Relaxed structures from a DFT study of F on O's site next to F on O's site in BeO (P63mc)

They can include metastable forms and reference structures, such as a clean host or a free molecule. Learned potentials proposed many of the starting structures, and made any amorphous part.

A periodic cell (Be112F2O110, charge -2), relaxed in DD-r2SCAN (33.8% exact exchange):
224
Lattice="-1.3347 -11.5586 4.3327 -9.3427 -6.9352 -4.3327 9.3427 2.3117 -8.6653" pbc="T T T"
O -0.015 -7.713 -11.356
O -1.309 -5.373 -11.35
O 1.345 -5.397 -11.36
O 2.64 -3.047 -11.439
Be 0.013 -6.163 -10.827
Be 1.366 -3.85 -10.844
O 5.349 -1.09 -9.436
O -1.306 -13.124 -9.18
O 0.021 -10.787 -9.196
O -1.332 -8.481 -9.193
O 1.33 -8.474 -9.197
O -2.664 -6.161 -9.199
O 0.017 -6.162 -9.192
O 2.691 -6.175 -9.178
O 1.388 -3.858 -9.217
O -2.544 -10.845 -9.049
Be 4.941 -3.573 -8.867
Be 2.842 -3.121 -8.835
Be -1.31 -14.647 -8.655
Be 0.011 -12.33 -8.664
Be 1.341 -10.015 -8.668
Be -2.682 -7.729 -8.695
Be 0 -7.701 -8.665
Be 2.668 -7.712 -8.651
Be -4.001 -5.397 -8.675
Be -1.319 -5.396 -8.67
Be 1.381 -5.389 -8.658
Be 0.057 -3.088 -8.664
Be 6.644 -0.692 -8.732
Be -2.639 -12.365 -8.591
Be -1.293 -10.018 -8.612
Be 4.069 -5.474 -8.528
F 5.282 -2.459 -7.752
O 2.628 -12.295 -7.114
Be 4.023 -4.119 -7.09
O 2.723 -3.111 -7.057
O -1.321 -14.642 -7.02
O -2.663 -12.352 -6.972
O -0.011 -12.318 -7.032
O -3.977 -10.01 -6.99
O -1.315 -10.005 -6.987
O 1.316 -10.022 -7.036
O 4.006 -10.029 -7.036
O 2.628 -7.78 -7.013
O 5.362 -7.771 -7.011
O -5.332 -7.718 -7.049
O -2.676 -7.709 -7.048
O -0.012 -7.703 -7.026
O 6.718 -5.499 -7.005
O -4 -5.394 -7.046
O -1.33 -5.396 -7.04
O 1.339 -5.414 -7.015
O 0.031 -3.093 -7.033
O 7.924 -3.11 -7.004
O 3.962 -0.676 -7.048
O 6.695 -0.693 -7.045
O 3.945 -5.696 -6.917
Be 5.315 -1.407 -6.626
Be -2.647 -15.406 -6.486
Be -4.004 -13.117 -6.461
Be -1.318 -13.105 -6.478
Be 1.348 -13.087 -6.517
Be -5.347 -10.794 -6.546
Be -2.665 -10.786 -6.485
Be 0.002 -10.792 -6.481
Be 2.664 -10.784 -6.503
Be -4.003 -8.486 -6.499
Be -1.342 -8.47 -6.491
Be 1.307 -8.503 -6.489
Be 3.998 -8.495 -6.489
Be -5.332 -6.176 -6.521
Be -2.666 -6.17 -6.52
Be 0 -6.161 -6.497
Be -1.311 -3.855 -6.513
Be 1.399 -3.859 -6.501
Be 2.704 -1.577 -6.525
Be 7.973 -1.54 -6.503
Be 6.688 0.806 -6.507
Be 2.615 -6.263 -6.427
Be 5.345 -6.24 -6.428
Be 6.754 -4.038 -6.337
F 5.261 -3.827 -6.245
O -5.336 -15.408 -4.856
O -2.644 -15.41 -4.853
O 1.336 -13.046 -4.889
O -5.346 -10.789 -4.858
O 2.622 -10.677 -4.872
O 5.393 -10.679 -4.869
O -4.01 -8.47 -4.86
O -1.348 -8.469 -4.856
O 6.702 -8.457 -4.851
O -5.335 -6.16 -4.897
O -2.665 -6.166 -4.895
O -0.014 -6.159 -4.858
O -1.327 -3.856 -4.887
O 1.325 -3.86 -4.852
O 2.671 -1.555 -4.868
O 5.341 -1.574 -4.942
O -6.701 -13.102 -4.838
O -3.999 -13.107 -4.834
O -1.319 -13.105 -4.85
O -2.67 -10.791 -4.845
O -0.014 -10.779 -4.847
O -6.664 -8.466 -4.846
O 1.299 -8.458 -4.849
O 4.001 -8.448 -4.849
O 2.627 -6.196 -4.8
O 5.361 -6.176 -4.799
O 3.924 -3.893 -4.512
Be 2.69 -12.257 -4.413
Be -3.997 -5.375 -4.379
Be 5.301 -3.152 -4.359
Be 4.01 -0.802 -4.367
Be -6.682 -14.64 -4.333
Be -3.988 -14.644 -4.328
Be -5.348 -12.323 -4.337
Be -2.657 -12.334 -4.326
Be 0.022 -12.332 -4.326
Be -6.675 -10.015 -4.329
Be -4.015 -10.018 -4.336
Be -1.343 -10.014 -4.325
Be 1.308 -9.987 -4.323
Be 4.004 -9.991 -4.347
Be 6.702 -9.986 -4.326
Be -7.995 -7.712 -4.326
Be -5.333 -7.684 -4.31
Be -2.682 -7.701 -4.334
Be -0.021 -7.691 -4.322
Be 2.649 -7.713 -4.304
Be 5.349 -7.706 -4.308
Be -1.345 -5.39 -4.34
Be 1.324 -5.391 -4.308
Be 3.979 -5.402 -4.271
Be 0.004 -3.093 -4.335
Be 2.657 -3.1 -4.278
Be 1.349 -0.787 -4.342
O -3.97 -5.336 -2.8
O -2.625 -3.048 -2.776
O -8.003 -16.958 -2.709
O -6.674 -14.637 -2.708
O -3.99 -14.642 -2.704
O -8.032 -12.326 -2.693
O -5.344 -12.327 -2.701
O -2.66 -12.334 -2.695
O 0.006 -12.338 -2.692
O -6.674 -10.01 -2.688
O -4.011 -10.02 -2.698
O -1.341 -10.018 -2.69
O 1.308 -9.988 -2.684
O 4.004 -9.995 -2.697
O -5.331 -7.666 -2.685
O -2.68 -7.709 -2.712
O -0.019 -7.694 -2.684
O 2.654 -7.717 -2.669
O 5.349 -7.72 -2.671
O -1.345 -5.389 -2.707
O 1.317 -5.394 -2.666
O -0.005 -3.088 -2.692
O 1.343 -0.778 -2.7
O 3.998 -5.454 -2.611
O 2.618 -3.062 -2.617
Be -8.007 -15.412 -2.185
Be -5.333 -15.407 -2.188
Be -9.363 -13.098 -2.166
Be -6.681 -13.091 -2.179
Be -4 -13.095 -2.178
Be -1.316 -13.111 -2.17
Be -8.015 -10.779 -2.166
Be -5.342 -10.783 -2.163
Be -2.673 -10.789 -2.168
Be -0.003 -10.797 -2.167
Be 2.649 -10.749 -2.174
Be -4.021 -8.462 -2.159
Be -1.355 -8.471 -2.159
Be 1.311 -8.466 -2.153
Be 4.003 -8.472 -2.159
Be -2.712 -6.149 -2.188
Be -4.008 -3.777 -2.228
Be -1.357 -3.848 -2.181
Be 0.008 -1.551 -2.167
Be -6.642 -8.445 -2.143
Be -0.032 -6.153 -2.15
Be 2.652 -6.174 -2.137
Be -5.327 -6 -2.147
Be 1.315 -3.85 -2.135
Be 2.671 -1.541 -2.149
O -8.009 -15.406 -0.569
O -5.336 -15.391 -0.577
O -6.672 -13.086 -0.555
O -3.998 -13.09 -0.553
O -2.739 -6.228 -0.583
O -9.335 -17.737 -0.545
O -1.327 -13.111 -0.533
O -5.341 -10.802 -0.523
O -2.659 -10.809 -0.533
O 0.004 -10.799 -0.533
O 2.672 -10.785 -0.533
O -3.994 -8.551 -0.531
O -1.341 -8.494 -0.529
O 1.321 -8.473 -0.521
O -0.053 -6.159 -0.512
O 1.313 -3.855 -0.503
O -1.368 -3.85 -0.537
O 0.012 -1.544 -0.526
Be -8.004 -16.946 -0.037
Be -6.682 -14.63 -0.041
Be -3.99 -14.631 -0.036
Be -5.336 -12.336 -0.004
Be -2.657 -12.341 -0.004
Be -3.996 -10.055 0.013
Be -1.332 -10.029 -0.004
Be 1.334 -10.024 -0.006
Be -2.713 -7.721 0.016
Be -0.029 -7.703 0.001
Be -1.466 -5.402 -0.002
Be 1.294 -5.394 0.009
Be -0.028 -3.09 0.005
O -2.646 -12.337 1.628
O -1.311 -10.05 1.633
O -0.003 -7.709 1.636
Be -3.995 -13.098 2.163
Be -2.65 -10.814 2.174
Be 0.011 -10.809 2.158
Be -1.307 -8.531 2.175

A periodic cell (Be112F2O110, charge +2), relaxed in r2SCAN:
224
Lattice="-1.3454 -11.6516 4.3706 -9.4179 -6.9909 -4.3706 9.4179 2.3303 -8.7412" pbc="T T T"
O -0.001 -7.769 -11.458
O -1.346 -5.438 -11.454
O 1.345 -5.439 -11.458
O 2.692 -3.107 -11.462
Be 0.003 -6.217 -10.939
Be 1.347 -3.882 -10.938
O -1.346 -13.206 -9.275
O -0.001 -10.875 -9.274
O -1.348 -8.547 -9.277
O 1.347 -8.547 -9.277
O -2.697 -6.217 -9.28
O 0.001 -6.216 -9.266
O 2.693 -6.214 -9.277
O 1.349 -3.881 -9.28
O 4.037 -3.884 -9.274
O 5.382 -1.555 -9.275
Be 0 -7.793 -8.775
Be -1.362 -5.447 -8.808
Be 1.366 -5.428 -8.779
Be -1.346 -14.757 -8.742
Be -0.006 -12.429 -8.741
Be -1.347 -10.105 -8.744
Be 1.34 -10.101 -8.742
Be -2.695 -7.775 -8.749
Be 2.691 -7.766 -8.746
Be 4.041 -5.437 -8.742
Be 2.699 -3.103 -8.746
Be 5.38 -3.108 -8.734
Be 4.037 -0.779 -8.738
Be 6.723 -0.776 -8.735
O -1.346 -14.758 -7.088
O -2.692 -12.427 -7.091
O 0 -12.427 -7.09
O 2.691 -12.429 -7.091
O -4.037 -10.097 -7.09
O -1.346 -10.095 -7.088
O 1.344 -10.095 -7.088
O 4.036 -10.097 -7.09
O -5.382 -7.767 -7.089
O -2.689 -7.765 -7.088
O -0.002 -7.764 -7.092
O 2.687 -7.765 -7.088
O 5.38 -7.768 -7.088
O -4.033 -5.437 -7.088
O -1.345 -5.437 -7.1
O 1.342 -5.435 -7.093
O 4.032 -5.438 -7.088
O 6.726 -5.437 -7.089
O 0 -3.11 -7.093
O 2.687 -3.109 -7.088
O 5.38 -3.108 -7.089
O 8.072 -3.108 -7.092
O 4.034 -0.778 -7.09
O 6.726 -0.779 -7.092
Be 0.006 -6.219 -6.817
Be -1.346 -3.876 -6.815
Be -2.691 -15.532 -6.57
Be -4.033 -13.203 -6.56
Be -1.346 -13.201 -6.563
Be 1.34 -13.206 -6.555
Be -5.376 -10.874 -6.551
Be -2.693 -10.877 -6.559
Be -0.001 -10.878 -6.558
Be 2.689 -10.875 -6.554
Be -1.356 -8.554 -6.566
Be 1.355 -8.552 -6.565
Be -4.043 -8.549 -6.557
Be 4.039 -8.542 -6.554
Be -5.39 -6.216 -6.557
Be -2.713 -6.227 -6.573
Be 2.704 -6.22 -6.565
Be 5.385 -6.215 -6.556
Be 1.357 -3.877 -6.574
Be 4.042 -3.884 -6.559
Be 6.727 -3.885 -6.554
Be 5.381 -1.556 -6.556
Be 8.069 -1.558 -6.56
Be 2.694 -1.549 -6.559
Be 6.721 0.772 -6.566
O -5.386 -15.535 -4.906
O -2.693 -15.533 -4.896
O -6.728 -13.205 -4.903
O -4.04 -13.203 -4.906
O -1.345 -13.202 -4.906
O 1.346 -13.204 -4.904
O -5.383 -10.874 -4.904
O -2.694 -10.877 -4.905
O -0.001 -10.874 -4.902
O 2.692 -10.876 -4.906
O 5.381 -10.874 -4.902
O -6.727 -8.544 -4.904
O -4.035 -8.544 -4.905
O -1.343 -8.542 -4.902
O 1.338 -8.539 -4.903
O 4.03 -8.541 -4.903
O 6.725 -8.545 -4.902
O -5.38 -6.213 -4.905
O -2.682 -6.209 -4.907
F -0.036 -6.174 -4.884
O 2.679 -6.209 -4.904
O 5.381 -6.216 -4.905
F -1.328 -3.934 -4.884
O 1.34 -3.886 -4.902
O 4.037 -3.885 -4.904
O 6.727 -3.885 -4.904
O 2.69 -1.551 -4.903
O 5.38 -1.554 -4.904
Be -5.39 -17.09 -4.377
Be -6.732 -14.758 -4.366
Be -4.058 -14.746 -4.403
Be -1.328 -14.745 -4.409
Be -5.385 -12.424 -4.368
Be -2.694 -12.428 -4.375
Be 0.003 -12.43 -4.372
Be -6.725 -10.095 -4.365
Be -4.041 -10.102 -4.368
Be -1.357 -10.128 -4.367
Be 1.356 -10.125 -4.367
Be 4.035 -10.098 -4.368
Be 6.727 -10.095 -4.366
Be -8.071 -7.766 -4.368
Be -5.386 -7.77 -4.368
Be -2.708 -7.791 -4.358
Be 2.699 -7.773 -4.359
Be 5.383 -7.768 -4.37
Be -4.065 -5.44 -4.359
Be 4.063 -5.435 -4.367
Be 6.731 -5.438 -4.372
Be 2.734 -3.082 -4.363
Be 5.39 -3.106 -4.37
Be 4.041 -0.772 -4.369
Be 0 -7.965 -4.302
Be -1.445 -5.495 -4.289
Be 1.495 -5.356 -4.303
Be 0.145 -3.017 -4.302
O -8.073 -17.089 -2.719
O -6.725 -14.76 -2.717
O -4.034 -14.762 -2.721
O -8.072 -12.43 -2.719
O -5.38 -12.431 -2.717
O -2.692 -12.432 -2.717
O -0.003 -12.43 -2.718
O -6.727 -10.1 -2.719
O -4.037 -10.099 -2.719
O -1.348 -10.098 -2.72
O 1.344 -10.097 -2.721
O 4.034 -10.099 -2.721
O -5.381 -7.768 -2.72
O -2.691 -7.766 -2.719
O -0.002 -7.769 -2.727
O 2.689 -7.767 -2.718
O 5.38 -7.768 -2.717
O -4.035 -5.438 -2.719
O -1.343 -5.435 -2.731
O 1.346 -5.435 -2.724
O 4.034 -5.438 -2.721
O -2.692 -3.107 -2.726
O 0.002 -3.106 -2.723
O 2.689 -3.107 -2.721
O 1.343 -0.777 -2.72
Be -8.078 -15.536 -2.185
Be -5.395 -15.539 -2.194
Be -9.42 -13.207 -2.183
Be -6.73 -13.205 -2.185
Be -4.039 -13.193 -2.193
Be -1.346 -13.191 -2.193
Be -8.07 -10.878 -2.189
Be -5.383 -10.873 -2.186
Be -2.696 -10.874 -2.182
Be -0.001 -10.875 -2.183
Be 2.692 -10.878 -2.184
Be -1.362 -8.555 -2.166
Be 1.36 -8.555 -2.168
Be -6.725 -8.547 -2.19
Be -4.045 -8.549 -2.18
Be 4.038 -8.549 -2.188
Be -5.39 -6.219 -2.182
Be -2.714 -6.227 -2.16
Be 0.01 -6.221 -2.163
Be 2.709 -6.224 -2.168
Be -4.054 -3.892 -2.167
Be -1.346 -3.871 -2.163
Be 1.359 -3.876 -2.155
Be 0 -1.531 -2.166
Be 2.692 -1.547 -2.179
O -9.419 -17.867 -0.533
O -8.076 -15.537 -0.535
O -5.378 -15.535 -0.531
O -6.727 -13.206 -0.531
O -4.036 -13.213 -0.532
O -1.348 -13.217 -0.532
O -5.382 -10.872 -0.534
O -2.691 -10.881 -0.532
O -0.002 -10.873 -0.535
O 2.689 -10.874 -0.534
O -4.035 -8.545 -0.533
O -1.347 -8.545 -0.533
O 1.343 -8.544 -0.533
O -2.69 -6.214 -0.534
O 0 -6.214 -0.541
O -1.346 -3.884 -0.54
O 1.344 -3.884 -0.532
O -0.001 -1.554 -0.531
Be -8.079 -17.09 0.001
Be -6.76 -14.754 0.004
Be -5.401 -12.405 0.004
Be -2.692 -12.416 0.014
Be 0.015 -12.405 0.006
Be -4.036 -10.095 0.004
Be -1.347 -10.097 0.007
Be 1.344 -10.097 0.004
Be -2.693 -7.77 0.009
Be -0.003 -7.771 0.009
Be -1.347 -5.439 0.008
Be 1.346 -5.438 0.01
Be 0 -3.105 0.009
Be -4.208 -14.658 0.07
O -2.691 -12.429 1.655
O -1.347 -10.098 1.653
O -0.001 -7.767 1.651
Be -4.037 -13.185 2.204
Be -2.691 -10.867 2.191
Be -0.002 -10.869 2.19
Be -1.347 -8.544 2.188

A periodic cell (Be112F2O110), relaxed in r2SCAN:
224
Lattice="-1.3454 -11.6516 4.3706 -9.4179 -6.9909 -4.3706 9.4179 2.3303 -8.7412" pbc="T T T"
O 0.004 -7.767 -11.467
O -1.338 -5.439 -11.457
O 1.345 -5.438 -11.461
O 2.687 -3.111 -11.459
Be 0.004 -6.216 -10.922
Be 1.343 -3.888 -10.924
O -1.354 -13.21 -9.275
O -0.003 -10.878 -9.281
O -1.34 -8.548 -9.282
O 1.348 -8.546 -9.286
O -2.672 -6.208 -9.258
O 0.006 -6.216 -9.266
O 2.686 -6.208 -9.272
O 1.345 -3.885 -9.265
O 4.045 -3.889 -9.286
O 5.387 -1.563 -9.272
Be 0.006 -7.78 -8.752
Be 2.712 -3.1 -8.771
Be -1.347 -14.762 -8.738
Be -0.014 -12.43 -8.742
Be -1.338 -10.1 -8.741
Be 1.336 -10.098 -8.744
Be -2.671 -7.762 -8.732
Be 2.682 -7.76 -8.737
Be -4.017 -5.423 -8.73
Be -1.327 -5.442 -8.707
Be 1.345 -5.443 -8.731
Be 4.036 -5.438 -8.74
Be 5.389 -3.112 -8.743
Be 4.048 -0.787 -8.741
Be 6.729 -0.777 -8.737
Be 8.077 1.551 -8.738
O -1.346 -14.763 -7.084
O -2.692 -12.431 -7.089
O -0.008 -12.436 -7.092
O 2.677 -12.43 -7.091
O -4.029 -10.095 -7.089
O -1.345 -10.109 -7.091
O 1.344 -10.117 -7.098
O 4.023 -10.089 -7.086
O -5.368 -7.761 -7.082
O -2.678 -7.764 -7.081
O 0.011 -7.812 -7.121
O 2.688 -7.767 -7.086
O 5.38 -7.767 -7.088
O -4.023 -5.431 -7.077
O 1.352 -5.425 -7.058
O 4.036 -5.435 -7.084
O 6.725 -5.44 -7.088
O -0.004 -3.109 -7.075
O 2.734 -3.086 -7.141
O 5.397 -3.105 -7.092
O 8.075 -3.108 -7.094
O 4.057 -0.773 -7.092
O 6.737 -0.774 -7.088
O -1.312 -5.446 -7.03
Be 1.385 -3.846 -6.68
Be -4.035 -13.206 -6.556
Be -1.349 -13.209 -6.554
Be 1.338 -13.205 -6.559
Be -5.374 -10.88 -6.556
Be -2.687 -10.879 -6.552
Be -0.001 -10.885 -6.554
Be 2.686 -10.881 -6.552
Be -1.336 -8.556 -6.551
Be 4.034 -8.542 -6.552
Be -1.392 -3.862 -6.551
Be 4.059 -3.88 -6.569
Be 6.736 -3.886 -6.557
Be 5.398 -1.551 -6.553
Be 8.078 -1.556 -6.559
Be 2.717 -1.531 -6.564
Be -2.689 -15.541 -6.547
Be 1.354 -8.572 -6.547
Be -4.022 -8.539 -6.547
Be 0.043 -6.313 -6.491
Be -5.373 -6.209 -6.549
Be -2.669 -6.21 -6.536
Be 2.688 -6.217 -6.535
Be 5.38 -6.214 -6.55
Be 6.739 0.777 -6.545
F 1.592 -3.499 -5.093
O -5.378 -15.532 -4.905
O -2.69 -15.541 -4.889
O -6.722 -13.212 -4.901
O -4.037 -13.201 -4.908
O -1.349 -13.213 -4.9
O 1.348 -13.205 -4.913
O -5.381 -10.87 -4.912
O -2.692 -10.882 -4.903
O 0 -10.901 -4.902
O 2.71 -10.904 -4.902
O 5.388 -10.876 -4.899
O 1.395 -8.653 -4.909
O -1.339 -8.572 -4.908
O 4.054 -8.558 -4.903
O -6.724 -8.546 -4.911
O -4.023 -8.536 -4.901
O 6.73 -8.547 -4.902
O -5.382 -6.214 -4.901
O -2.672 -6.186 -4.89
O 2.694 -6.229 -4.893
O 5.376 -6.214 -4.9
O 4.073 -3.867 -4.91
O 6.739 -3.886 -4.906
O -1.572 -3.722 -4.925
O 2.755 -1.468 -4.902
O 5.405 -1.543 -4.9
F 0.14 -4.898 -4.659
Be -6.729 -14.762 -4.369
Be -4.044 -14.752 -4.375
Be -1.354 -14.759 -4.37
Be -5.384 -12.426 -4.373
Be -2.695 -12.43 -4.368
Be -0.001 -12.441 -4.368
Be -6.73 -10.101 -4.382
Be -4.031 -10.093 -4.371
Be -1.34 -10.11 -4.367
Be 1.358 -10.149 -4.361
Be 4.044 -10.11 -4.365
Be -8.071 -7.771 -4.372
Be -5.374 -7.769 -4.371
Be -2.657 -7.76 -4.366
Be 0.048 -7.79 -4.435
Be 2.702 -7.82 -4.375
Be 5.385 -7.769 -4.366
Be -4.051 -5.423 -4.367
Be 4.022 -5.434 -4.36
Be 6.723 -5.441 -4.369
Be -0.182 -3.086 -4.357
Be 5.418 -3.1 -4.369
Be 2.853 -2.981 -4.356
Be 4.079 -0.728 -4.361
Be 1.189 -5.958 -4.31
Be -1.421 -5.283 -4.333
O -8.07 -17.092 -2.716
O -6.74 -14.756 -2.721
O -4.064 -14.742 -2.74
O -8.079 -12.427 -2.731
O -5.394 -12.417 -2.726
O -2.697 -12.431 -2.715
O 0.003 -12.44 -2.711
O -6.732 -10.095 -2.73
O -4.039 -10.098 -2.721
O -1.348 -10.115 -2.716
O 1.353 -10.124 -2.708
O 4.05 -10.103 -2.715
O -5.382 -7.77 -2.722
O -2.688 -7.77 -2.717
O -0.004 -7.813 -2.702
O 2.698 -7.792 -2.719
O 5.387 -7.771 -2.714
O 1.354 -5.509 -2.701
O -4.043 -5.434 -2.72
O -1.37 -5.425 -2.71
O 4.037 -5.439 -2.716
O -2.724 -3.087 -2.703
O -0.012 -3.117 -2.748
O 2.696 -3.107 -2.747
O 1.348 -0.781 -2.722
Be -8.082 -15.536 -2.186
Be -5.4 -15.526 -2.183
Be -9.419 -13.207 -2.191
Be -6.738 -13.2 -2.191
Be -4.057 -13.19 -2.186
Be -1.352 -13.2 -2.179
Be -8.072 -10.877 -2.193
Be -5.389 -10.866 -2.189
Be -2.695 -10.876 -2.184
Be 0.001 -10.881 -2.179
Be 2.706 -10.873 -2.178
Be -1.344 -8.56 -2.186
Be 1.342 -8.564 -2.185
Be 4.042 -8.553 -2.182
Be -6.728 -8.545 -2.187
Be -4.035 -8.544 -2.187
Be -0.014 -6.254 -2.188
Be -5.382 -6.218 -2.191
Be -2.7 -6.219 -2.183
Be 2.7 -6.239 -2.175
Be -4.052 -3.883 -2.178
Be -1.37 -3.877 -2.171
Be 1.344 -3.924 -2.228
Be 0 -1.554 -2.191
Be 2.695 -1.547 -2.183
O 1.345 -3.891 -0.563
O -9.42 -17.871 -0.534
O -8.096 -15.538 -0.535
O -5.449 -15.519 -0.532
O -6.745 -13.197 -0.539
O -1.363 -13.201 -0.527
O -4.088 -13.142 -0.534
O -5.396 -10.852 -0.536
O -2.697 -10.866 -0.533
O -0.002 -10.872 -0.529
O 2.716 -10.849 -0.526
O -1.352 -8.551 -0.529
O -4.039 -8.542 -0.534
O 1.346 -8.548 -0.53
O -2.691 -6.219 -0.534
O -0.009 -6.223 -0.535
O -1.345 -3.883 -0.534
O 0.003 -1.559 -0.542
Be -8.079 -17.091 0.001
Be -6.769 -14.751 0.001
Be -4.171 -14.671 0.014
Be -5.415 -12.393 0.002
Be -2.716 -12.408 0.001
Be 0.007 -12.419 0.002
Be -4.043 -10.09 0.001
Be -1.348 -10.097 0.003
Be 1.351 -10.095 0.003
Be -2.692 -7.772 0.001
Be -0.004 -7.775 -0.002
Be -1.346 -5.443 -0.002
Be 1.342 -5.444 -0.015
Be 0.005 -3.111 -0.008
O -2.697 -12.429 1.652
O -1.346 -10.102 1.654
O -0.006 -7.771 1.65
Be -4.049 -13.194 2.196
Be -2.693 -10.874 2.189
Be 0.001 -10.876 2.187
Be -1.349 -8.548 2.186
